First-principles data

When CdMg5Se6 in P3m1 is calculated with DFT (LDA), the elastic stiffness coefficient c44 is 13.87 GPa. We ran hybrid DFT (HSE06) on 2H-Ge(11-20) (8.0 Å film, hydrogen-capped) and found that its theoretical energy gap is 2.05 eV. We ran DFT-PBEsol on beta-quartz BeF2(10-11) (10.0 Å film) and found that its conduction band minimum below the vacuum level is 2.72 eV. We ran DFT (r2SCAN) on an aluminum dopant on a magnesium site in chalcopyrite SnMgAs2 (1 in 8) and found that its cell parameter a is 6.117 Å, its lattice parameter c is 11.80 Å, its average nearest-neighbor distance at the 4-coordinate dopant site is 2.489 Å and its relative change in volume per atom is -0.231 %.